DFT results

We ran PBE on Mg3ZnS2Se2 (space group I4/mmm) (+2.25% uniaxial strain along [100], other dimensions held) (remark: doubtful: the gap is so narrow that the bands may be inverted) and found that its mean electron mass is 0.25 m_e.